{"compound": "TaNbBC", "space_group": "Cmcm, orthorhombic", "method": "DFT (r2SCAN)", "density [g/cm³]": 10.80, "energy above competing phases [meV/atom]": 47, "cohesive energy [eV/atom]": 7.78, "states at Fermi level [per eV per atom]": 0.30}
{"compound": "NiIr3Si4", "space_group": "Pm, monoclinic", "method": "DFT (r2SCAN)", "density [g/cm³]": 11.26, "energy above competing phases [meV/atom]": 0, "states at Fermi level [per eV per atom]": 0.21}
{"compound": "LiIn2AsTeSe", "space_group": "Imm2, orthorhombic", "method": "r2SCAN+rVV10", "density [g/cm³]": 5.00, "energy above competing phases [meV/atom]": 12, "cohesive energy [eV/atom]": 3.23}
{"compound": "CsPt3Ga4", "space_group": "P4/mmm, tetragonal", "method": "DFT (r2SCAN)", "density [g/cm³]": 8.99, "energy above competing phases [meV/atom]": 105, "cohesive energy [eV/atom]": 4.13, "states at Fermi level [per eV per atom]": 0.35}